Simulation summary

bare molybdenum(110) versus amorphous TiO2, OH coverage 4.1 nm⁻², initial uptake of Mo(CO)6 with no inhibitor, precursor at 10 Pa by transition-state theory on optB88-vdW//r2SCAN+rVV10 (no better than guessing on published processes) (remark: r2SCAN+rVV10 missed its lab check on sticking probabilities; first steps on ideal surfaces, not a film's selectivity; one patch of a glass that a learned potential made; this approach missed its lab check on selectivity; uptake on Mo(110) may be too high) -> log10 of the Mo(110)/TiO2 uptake rate ratio at 150 °C 11.1, log10 of the Mo(110)/TiO2 uptake rate ratio at 250 °C 9.8, log10 of the Mo(110)/TiO2 uptake rate ratio at 350 °C 8.9